Simulation summary

Within rMS-RPBEl, Pt4Si3Ge5 [#215] (remark: doubtful) is found to have a mixing enthalpy with respect to Fm-3m PtSi2 and Fm-3m PtGe2 of 28.12 meV per atom.